DFT results

GeSb2Te4 (space group R3m), Pm on Sb's site, site 3a at 0 0 0.57, in the growth that favours it most
functional: r²SCAN+rVV10 with HSE06 band edges
defect formation enthalpy with the Fermi energy at midgap: 0.95 eV

Bi2Se2S (space group Pnma, #62), Se self-interstitial, growth conditions giving the lowest defect formation energy
functional: r²SCAN+rVV10 with HSE06 band edges
defect formation enthalpy with the Fermi energy at midgap: 1.26 eV